Computed values

MgYS2 in R-3m | r²SCAN+rVV10 | formation energy per atom: -1.90 eV atom⁻¹
Al2InN3 in Cmc21 | r²SCAN+rVV10, averaged at 300 K | ⟨m_h*⟩: 1.60 m_0